CdMgBa₂Te₄ (Pmc2₁, orthorhombic); a fit to the RPA's screening (on r2SCAN's bands); reciprocal screening length: 1.13 Å⁻¹
AgLiI₂ (Pmc2₁, orthorhombic); a fit to the RPA's screening (on r2SCAN's bands); reciprocal screening length: 1.15 Å⁻¹
CaB₂S₄ (I4̄, tetragonal); a fit to the RPA's screening (on r2SCAN's bands); reciprocal screening length: 1.32 Å⁻¹
zinc-blende BePo; a fit to the RPA's screening (on r2SCAN's bands); reciprocal screening length: 1.17 Å⁻¹
rock-salt CsF (Fm3̄m, cubic); a fit to the RPA's screening (on r2SCAN's bands); reciprocal screening length: 1.33 Å⁻¹
Na₅SbS₄I₂ (Amm2, orthorhombic); a fit to the RPA's screening (on r2SCAN's bands); reciprocal screening length: 1.13 Å⁻¹
ZnLiAs (P4/nmm, tetragonal); a fit to the RPA's screening (on r2SCAN's bands); reciprocal screening length: 1.21 Å⁻¹
TlCl (Pm3̄m, cubic); a fit to the RPA's screening (on r2SCAN's bands); reciprocal screening length: 1.23 Å⁻¹
Tl₃PO₄ (P6₃, hexagonal); a fit to the RPA's screening (on r2SCAN's bands); reciprocal screening length: 1.23 Å⁻¹
Ga₂MgTe₄ (I4̄2m, tetragonal); a fit to the RPA's screening (on r2SCAN's bands); reciprocal screening length: 1.14 Å⁻¹
Hg₃Tl₂Se₄ (C2/c, monoclinic); a fit to the RPA's screening (on r2SCAN's bands); reciprocal screening length: 1.20 Å⁻¹
PbAs₂O₆ (P3̄1m, trigonal); a fit to the RPA's screening (on r2SCAN's bands); reciprocal screening length: 1.38 Å⁻¹